First-principles data

Task: estimate the r²SCAN result for an In atom (bonded to 5 O at 2.10 to 2.23 Å) in amorphous In-Zn oxide (In:Zn = 1:5) (defect-free, quenched sample 2) (remark: such values missed their lab check, which had only other elements; a learned potential made the glass).
Answer: quadrupole coupling C_Q of ¹¹⁵In 169 MHz and field-gradient asymmetry η 0.54